Compound & Symmetry & System & Functional & Remark & Result \\
\hline
Ag1 Ca2 N1 & Cmcm & - & PBEsol & - & modulus of rigidity (G) 33 GPa; Young's modulus (Y) 83 GPa \\
GaAl$_5$Sb$_2$As$_4$ & P-4m2 & - & r²SCAN+rVV10 & - & modulus of rigidity (G) 40 GPa; Young's modulus (Y) 101 GPa \\
Ca$_3$Sc$_8$In$_3$S$_{16}$ & P6$_3$/mmc & - & r²SCAN+rVV10 & - & bulk modulus B 54 GPa \\
CoZr4(AsO4)6 & R-3 & - & r²SCAN+U & the magnetic order is undecided & highest magnetic moment on any atom 2.69 Bohr magnetons; volume magnetization μ$_{0M}$ 0.07 T; magnetic energy difference ΔE = E$_{other}$ − E$_{FM}$ (lowest-energy other order) 0.0 meV per magnetic atom \\
Y$_7$HfB$_{16}$ & P6/mmm & - & r²SCAN & - & volume 11.8 Å^3/atom \\
SrCa$_3$Se$_4$ & R-3m & - & the study of doping limits (r²SCAN+rVV10, against HSE06's band edges) & - & n-type doping limit below the CBM -1.24 eV; VBM-referenced Fermi energy at the hole-doping limit -0.58 eV; larger of the n-type and p-type doping limits -0.58 eV \\
ScNb$_3$Si$_4$Se$_4$ & P4mm & - & r²SCAN+rVV10 & - & net magnetic moment μ 0.00 μB per atom \\
La$_2$PtGe & P2$_1$/m & (012) slab & r²SCAN & - & WF 3.15 eV \\
YCuOTe & P4/nmm & - & r²SCAN & - & computed E$_{gap}$ 1.63 eV \\
NiPbGe & Cmcm & (010) slab, another cut, no spin & r²SCAN & - & surface energy per unit area 0.35 J m⁻² \\
MgSnS$_2$ & R-3m & - & HSE06+D3 & - & ΔE$_f$ -0.99 eV/atom \\
PdCd$_4$ & I4/m & - & r²SCAN+rVV10 & - & volume 18.6 Å^3/atom \\
CaYHf$_2$N$_4$ & R-3m & - & r²SCAN & - & ΔE$_f$ -1.91 eV/atom \\
ZnNi$_{12}$O$_6$(OH)$_{10}$F$_4$ & C2/m & - & r²SCAN+U & - & net magnetic moment μ 0.00 μB per atom \\
Zr$_2$ON$_2$ & C2/c & - & PBEsol & - & volume 12.6 Å^3/atom \\
Mn2Co2GaAl3 & C2/m & - & r²SCAN & - & bulk modulus B 128 GPa \\
Al$_{32}$SbN$_{31}$ & P-43m & - & HSE06 & - & computed E$_{gap}$ 2.22 eV \\
Ce$_2$AsO$_2$ & P-3m1 & - & r²SCAN & the magnetic order is undecided & net magnetic moment μ 0.00 μB per atom \\
SrCaFe$_2$O$_5$ & P2$_1$2$_1$2$_1$ & - & r²SCAN & - & modulus of rigidity (G) 58 GPa; Young's modulus (Y) 152 GPa \\
Mg34SiTe36 & P-4m2 & - & r²SCAN+rVV10 & - & bulk modulus B 36 GPa \\
Hg$_2$Nb$_8$N$_7$ & P-3m1 & - & r²SCAN & - & net magnetic moment μ 0.00 μB per atom \\
La$_{17}$GdO$_{24}$Cl$_6$ & P2/m & - & HSE06, on the structure from r²SCAN & - & high-frequency relative permittivity 3.73 \\
TaS & P4/nmm & (112) slab & r²SCAN+rVV10 & - & WF 4.09 eV \\
Mg$_{26}$AlSbSe$_{26}$ & F-43m & - & HSEsol & - & ΔE$_f$ -1.33 eV/atom \\
Hg$_{10}$Zn$_6$BeTcO$_{18}$ & P1 & - & HSE06 & - & computed direct band gap 2.20 eV \\
Mn$_{18}$Al$_{27}$Si$_8$ & P4mm & no spin & r²SCAN & - & ρ 4.84 g/cc; cohesive energy (E$_{coh}$) 3.75 eV/atom; electronic DOS g(E$_F$) 1.04 per eV per atom \\
ThRuTe & F-43m & (110) slab & r²SCAN & - & surface energy per unit area 0.81 J m⁻² \\
Sr$_3$WO$_6$ & P2$_1$/c & - & DD-RSH-CAM with spin-orbit coupling & - & computed excess of the smallest direct bandgap over the fundamental bandgap at the DD-RSH-CAM level 0.21 eV \\
ZrMoC$_2$ & P6$_3$/mmc & (20-21) slab & r²SCAN & - & surface energy per unit area 2.82 J m⁻² \\
TlPbY15Ni15O56 & C2 & - & r²SCAN+U & - & net magnetic moment μ 0.00 μB per atom \\
Mn$_6$C$_3$Sb$_2$ & P4$_2$/m & - & r²SCAN & - & ΔE$_f$ -0.04 eV/atom \\
InGaSb$_2$ & Pna2$_1$ & - & the study of doping limits (r²SCAN+rVV10, against HSE06's band edges) & - & VBM-referenced Fermi energy at the hole-doping limit -0.86 eV; n-type doping limit below the CBM -0.37 eV \\